[DFT-PBEsol] cubic Cd3Pb (#221) (remark: doubtful: the cell and its end members may not have kept one structure): mixing enthalpy (reference states: Pb and Cd, both in space group Fm-3m) = 49.33 meV/atom